Simulation summary

LiSnP (space group R-3m) (on the lattice of LiSnAs) was studied in r²SCAN, where its mean nearest-neighbour distance equals 2.669 Å and its average distance from the P site to its 7 nearest neighbors equals 2.688 Å. Within GGA-PBEsol, Zn4RhCu (space group I4/mmm) is found to have a bulk modulus B0 of 111 GPa. YInSe3 (space group R3c, No. 161) was studied in r²SCAN+D3(BJ), where its electron band mass equals 0.30 m0. Within HSE, Be2SeTe (space group I-42d, No. 122) (under biaxial strain of +0.75% in the (100) plane) is found to have a calculated minimum vertical band gap of 3.027 eV. Ca2ZnGa (space group Fm-3m, No. 225) (in the unit cell of Ca2AuGa) was studied in GGA-PBEsol, where its calculated energy gap equals 0.00 eV. TaV2C3 (space group P-6m2, No. 187) was studied in GGA-PBEsol, where its magnetic moment equals 0.19 μB per atom. Within EAM (force field), TiFe4Pd (space group F-43m, No. 216) is found to have a mean atomic volume of 13.1 Å³/atom. Sr2GaAuN (space group P4/mmm, No. 123) was studied in r²SCAN, where its average DOS within approximately ±0.2 eV of the Fermi level equals 0.472 states/eV per atom, its Drude ħω_p (rms average over x, y and z) equals 4.436 eV, its Drude ħω_p (ab-plane component) equals 4.545 eV, its ωp ∥ c equals 4.212 eV, its (ρλ)_avg over directions equals 15.90 10⁻¹⁶ Ω m² and its resistivity–mean free path product in the basal plane equals 14.72 10⁻¹⁶ Ω m². In3B2As5 (space group I-4m2) was studied in r²SCAN, where its mean atomic volume equals 21.9 Å³/atom. LuSc3In4 (space group I4/mmm) was studied in HSE, where its calculated energy gap equals 0.00 eV. Within rMS-RPBEl, Al3As2N (space group Cmc21) (remark: doubtful: it includes the strain energy of another functional's geometry) is found to have an enthalpy of mixing ΔH_mix from the P63mc end members AlN and AlAs of 134.6 meV atom⁻¹. Ta2WSiC4 (space group P3m1, No. 156) (under biaxial strain of -1.6% in the (0001) plane) was studied in HSEsol, where its calculated energy gap equals 0.00 eV. MgCd5S3Se3 (space group P3m1, No. 156) was studied in PET-MAD-S 1.6+D3(BJ) (machine-learned potential), where its heat of formation equals -0.93 eV atom⁻¹. Within r²SCAN, InB3As2Sb2 (space group P-4m2, No. 115) is found to have a lowest zone-center optical phonon frequency (negative if imaginary) of 58.82 cm⁻¹. Within N12, In3Ga2P4Sb (space group R3m) (+0.8% biaxial strain in the (0001) plane) is found to have a mean atomic volume of 24.9 Å³/atom. Within r²SCAN, Sc3InGa2N6 (space group P3m1, No. 156) (in the unit cell of Sc3InAl2N6) is found to have a mean nearest-neighbour distance of 2.179 Å and an average distance from the Ga site to its 6 nearest neighbors of 2.142 Å. AuCuInGaTe2Se2 (space group P1, No. 1) was studied in GGA-PBEsol, where its theoretical density equals 6.677 g/cm³, its mean nearest-neighbour distance equals 2.491 Å, its lattice parameter a equals 6.000 Å, its lattice constant b equals 6.002 Å, its c equals 7.261 Å and its mean interatomic distance between tellurium and its 4 nearest neighbouring atoms equals 2.669 Å. Within HISS, TaRuNi4 (space group F-43m, No. 216) (remark: doubtful: the run may have ended in a false, metastable or unconverged electronic or spin state) is found to have a magnetic moment of 0.72 μB per atom. Within PET-OMAD-S (machine-learned potential), MgTiRhTl (space group F-43m, No. 216) is found to have a heat of formation of -0.19 eV atom⁻¹. Lu5YO9 (space group P3m1, No. 156) (in the unit cell of La5YO9) was studied in HSE06+BSE, where its refractive index at 589 nm including excitonic effects equals 2.192. Ti2Pt2GeSi (space group R3m, No. 160) (-1.5% [0001] uniaxial strain) was studied in HSE, where its calculated minimum vertical band gap equals 2.025 eV. thortveitite-type In2Ge2O7 (space group C2/m, No. 12) (+2.4% [100]/[010] shear strain) was studied in HSE, where its calculated energy gap equals 3.88 eV. Measurements on unstrained In2Ge2O7 (C2/m) find a band gap of 4.43 eV. MgTiZn (space group P4/nmm) (on the lattice of MgHfZn) was studied in r²SCAN, where its mean nearest-neighbour distance equals 2.811 Å and its average distance from the Ti site to its 13 nearest neighbors equals 2.972 Å. BeZn3Te4 (space group P-43m, No. 215) (under biaxial strain of -1.5% in the (001) plane) was studied in CAM-B3LYP, where its calculated energy gap equals 5.17 eV.